transition-state theory on rev-vdW-DF2//r2SCAN+rVV10 run on amorphous Al2O3 with 7.2 OH per nm², bis(ethylcyclopentadienyl)ruthenium adsorbed on a full inhibitor layer of bis(dimethylamino)dimethylsilane (bound by SiMe2(NMe2)2 + H* → SiC4H12N* + C2H7N; 1.8 per nm²), 1.11 nm² cell, gas at 10 Pa (remark: not checked against measurements; one patch of a glass that a learned potential made; the slab has a lower form; with estimated vibrations) finished: log10 of the equilibrium fractional coverage by the intact molecule at 250 °C, ignoring reactions = -8.9
transition-state theory on optB88-vdW//r2SCAN+rVV10 run on clean copper (100) surface, tetrakis(ethylmethylamido)hafnium adsorbed, 1.01 nm² cell, gas at 10 Pa (remark: not checked against measurements; crowded by its periodic images) finished: log10 of the equilibrium fractional coverage by the intact molecule at 250 °C, ignoring reactions = -1.8
transition-state theory on ωB97M-V//r2SCAN+rVV10 run on amorphous Si3N4 surface with 4.3 NH2 nm⁻² and 4.3 NH nm⁻², bis(cyclopentadienyl)dimethylhafnium adsorbed, 1.16 nm² cell, gas at 10 Pa (remark: not checked against measurements; one patch of a glass that a learned potential made; the slab has a lower form) finished: log10 of the equilibrium fractional coverage by the intact molecule at 250 °C, ignoring reactions = -5.3
transition-state theory on r2SCAN+rVV10 run on bare W(110), bis(cyclopentadienyl)dimethylhafnium adsorbed on a full inhibitor layer of butylphosphonic acid (bound by BuPO3H2 → PC4H10O3* + ½ H2; 5.4 per nm²), 1.48 nm² cell, gas at 10 Pa (remark: not checked against measurements; with estimated vibrations) finished: log10 of the equilibrium fractional coverage by the intact molecule at 250 °C, ignoring reactions = -8.9
transition-state theory on r2SCAN+rVV10 run on SiOCH, modeled as methylated amorphous SiO2 with 2.8 Si-CH3 and 1.4 OH per nm², bis(2,4-dimethylpentadienyl)ruthenium adsorbed on a full inhibitor layer of (dimethylamino)trimethylsilane (bound by SiMe3(NMe2) + H* → SiC3H9* + C2H7N; 0.7 per nm²), 1.45 nm² cell, gas at 10 Pa (remark: not checked against measurements; one patch of a glass that a learned potential made; the slab may have a lower form; with estimated vibrations) finished: log10 of the equilibrium fractional coverage by the intact molecule at 250 °C, ignoring reactions = -9.5
transition-state theory on optB88-vdW//r2SCAN+rVV10 run on clean ruthenium (0001) surface, MoCl5 adsorbed on a full inhibitor layer of trimethoxy(propyl)silane (bound by Si(nPr)(OMe)3 → SiC6H15O3* + ½ H2; 1.9 per nm²), 1.57 nm² cell, gas at 10 Pa (remark: not checked against measurements; its electronic state is in doubt; the inhibitors move aside, over an unknown barrier; with estimated vibrations) finished: log10 of the equilibrium fractional coverage by the intact molecule at 400 °C, ignoring reactions = 0.0
transition-state theory on rev-vdW-DF2//r2SCAN+rVV10 run on clean molybdenum (110) surface, MoOF4 adsorbed on a full inhibitor layer of aniline (bound by aniline → C6H6N* + ½ H2; 2.6 per nm²), 1.54 nm² cell, gas at 10 Pa (remark: not checked against measurements; each molecule is taken to wait as the bound ion; its electronic state is in doubt; the adsorbed precursor is ionized, so this holds only at about one per cell; with estimated vibrations) finished: log10 of the equilibrium fractional coverage by the intact molecule at 400 °C, ignoring reactions = -2.0
transition-state theory on rev-vdW-DF2//r2SCAN+rVV10 run on clean TiN (100) facet, MoCl5 adsorbed on a full inhibitor layer of trichloro(propyl)silane (bound by Si(nPr)Cl3 → SiC3H7Cl2* + Cl*; 1.7 per nm²), 1.78 nm² cell, gas at 10 Pa (remark: not checked against measurements; with estimated vibrations) finished: log10 of the equilibrium fractional coverage by the intact molecule at 400 °C, ignoring reactions = 0.0
transition-state theory on HSE06-D3(BJ)//r2SCAN+rVV10 run on amorphous HfO2 film surface with an areal OH density of 6.7/nm², tetrakis(dimethylamido)hafnium adsorbed on a full inhibitor layer of (dimethylamino)trimethylsilane (bound by SiMe3(NMe2) + H* → SiC3H9* + C2H7N; 2.5 per nm²), 1.19 nm² cell, gas at 10 Pa (remark: not checked against measurements; one patch of a glass that a learned potential made; with estimated vibrations) finished: log10 of the equilibrium fractional coverage by the intact molecule at 250 °C, ignoring reactions = -5.9